Task: estimate the r2SCAN result for anatase-type SnO2 (space group I41/amd).
Answer: ρ_calc 6.13 g/cm³ and energy of cohesion 4.76 eV/atom
Experiment gives SnO2 (cassiterite, P42/mnm) a density of 6.99 g/cm³ (pure material). Experiment gives SnO2 (tetragonal, P42/mnm) a cohesive energy of 1370 kJ/mol (atomization energy at 0 K).